NaSrNiO3 in Cmce | PBE+U | unit-cell edge length a: 5.580 Å | unit cell dimension b: 10.91 Å | c: 11.84 Å
Sc3V3Bi2 in Amm2, at 0.5 GPa | PBEsol (remark: doubtful) | calculated energy gap: 0.0 eV
LiZnC12 in P6/mmm, on the lattice of LiMgC12 | PBE | calculated energy gap: 0.0 eV
Ge3Sn3N8 in P-6 | PBE (remark: doubtful: it includes the strain energy of another functional's geometry) | E_f: 0.2 eV/atom
cubic caesium lead chloride in Pm-3m, +0.8% (111) biaxial strain | PBE | energy difference ΔE with respect to the unstrained lattice: 0.350 meV/atom | mean in-plane normal stress in the tension-positive convention: 0.190 GPa
Ga2TeSe in P-3m1, -1.2% [0001] uniaxial strain | MACE-MPA-0+D3(BJ) (machine-learned potential) | energy difference ΔE with respect to the unstrained lattice: 0.558 meV/atom | uniaxial normal stress (compression negative): -0.558 GPa
In4PAs3 in Pm | PBE+D3(BJ) | mean atomic volume: 28 Å³ per atom
vacancy-ordered double perovskite Cs2TeCl6 in Fm-3m, -1.6% uniaxial strain along [110] | PBE (remark: doubtful) | orientationally averaged effective hole mass (harmonic average): 2.562 m0
In2SeS in R3m | GW (G₀W₀@PBE) | calculated energy gap: 1.2 eV
Ca3ScCoO6 in R-3c | PBE+U | mean atomic volume: 12 Å³ per atom
SiGe in P63/mmc | LDA | mean atomic volume: 17 Å³ per atom
GeSiO4 in Cmmm, +3% biaxial strain in the (001) plane | PBEsol (remark: without LO-TO splitting) | top zone-centre optical mode: 819 cm-1